compound & space group & system & functional & remark & substitution energy [eV] \\
\hline
Nb$_{2}$AsP & C2 & Hf incorporated on the Nb sublattice (HfNb) (site 5 of 5), 1/16 substitution & DFT-HSE06 & doubtful: it includes the strain energy of another functional's geometry & -0.17 \\